{"compound": "Cu2MnAlO5", "space_group": "P63/mmc, no. 194", "method": "PBE+U", "lattice constant a [angstrom]": 3.151, "lattice constant c [angstrom]": 22.72}